Simulation summary

DFT (PBEsol) predicts that GdRh2 (Fd-3m) has a m_spin(Gd) of 6.98 Bohr magnetons.